Co7Cu (Fm-3m), on the lattice of Pd7Cu by BEEF-vdW -> bulk modulus 16 GPa
HfTa (Pm3̄m, no. 221), -2.25% biaxial strain in the (001) plane, other dimensions held by r²SCAN-L -> density of states within about 0.2 eV of the Fermi level 1.798 states/eV per atom, mean Fermi velocity 4.326 10⁵ m/s, energy relative to the unstrained cell 19.84 meV/atom, mean in-plane stress, positive in tension -7.111 GPa
CH₃Cl₃Sn (Pnma, no. 62), +1.2% shear strain between [001] and [010] by rVV10 (remark: doubtful) -> hole mass (harmonic mean over directions) 1.352 m_e
C2H6Cd (P21/c) by r²SCAN+D3(BJ) -> electron effective mass 0.93 electron masses
ordered Hf₀.₅Ti₀.₅Rh₃In₂ (Amm2, no. 38) by r²SCAN -> lattice constant a 6.804 Å, lattice constant b 4.383 Å, lattice constant c 13.15 Å, density 11.03 g/cm³, mean distance to the nearest neighbour 2.719 Å, shortest distance from Rh to its first shell of neighbours 2.681 Å
C₂N₂O₆S₂ (C2/c, no. 15), at 4.5 GPa by rVV10 (remark: doubtful: the cell isn't fully relaxed) -> lowest optical phonon at the zone centre (negative if imaginary) 74.91 cm⁻¹
Ti₃RuCoCu (I4/mmm, no. 139), I4/mmm order with 80% unlike pairs by MACE-MPA-0 (machine-learned potential) -> formation energy -0.39 eV per atom
AgNi₈In₃ (R3m, no. 160) by BEEF-vdW -> density of states within about 0.4 eV of the Fermi level 1.080 states/eV per atom
Zr₄Mo₃ (I4/mmm, no. 139) by LDA -> density of states within about 0.2 eV of the Fermi level 1.371 states/eV per atom
Co3Al2 (P4/mmm), +1.5% biaxial strain in the (001) plane, other dimensions held by MEAM (force field) -> energy relative to the unstrained cell 5.893 meV/atom, mean in-plane stress, positive in tension 5.233 GPa
Ba₂In (P6̄2m, no. 189) by HSE12 (remark: doubtful) -> density of states within about 0.2 eV of the Fermi level 0.827 states/eV per atom
As₂SO₂ (P1, no. 1) by SevenNet-l3i5+D3(BJ) (machine-learned potential) -> volume 19.1 Å³ per atom
ordered TiP₀.₅Sb₀.₅ (P6₃/mmc, no. 194) by HSE12s -> density of states within about 0.2 eV of the Fermi level 0.282 states/eV per atom
WMo₄Si₃ (I4/mcm, no. 140), +2.25% shear strain between [100] and [001] by mBEEF -> calculated band gap 0.00 eV
CrCoF₆ (R3̄, no. 148) by PBEsol -> bulk modulus 38 GPa
Hf₄InC₂Sb (P6̄m2, no. 187) by HSE06 (remark: doubtful: it includes the strain energy of another functional's geometry) -> formation energy -0.86 eV per atom